DFT results

monolayer of MoS2, then modified (S replaced by F: 2.9 per nm²), recoil ejection of MoF from the surface, kick along the outward normal to the group MoF as a whole with ligands that it shared with its neighbours, which has 5 Mo-S and 1 F-Mo bonds to the surface and whose Mo lies 1.53 Å below the highest atom, 1.40 nm² cell at 0 K, one trajectory after a recoil of 14.24 eV by r²SCAN molecular dynamics → normal translational energy of MoF at t = 117.69 fs 2.94 eV, normal translational energy of MoF at t = 142.1 fs 2.19 eV, normal translational energy of MoF at t = 168.25 fs 1.44 eV, normal translational energy of MoF at t = 204.14 fs 0.92 eV, normal translational energy of MoF at t = 249.91 fs 0.63 eV